First-principles data

| crystal | space group | theory | remark | ΔE$_f$ [eV per atom] |
|---|---|---|---|---|
| NbS$_2$Cl$_2$ | C2/m | SevenNet-0+D3(BJ) (machine-learned potential) | - | -1.17 |
| ordered W$_{0.5}$Mo$_{0.5}$Si$_2$ | Cmmm | rSCAN | doubtful: it includes the strain energy of another functional's geometry | -0.38 |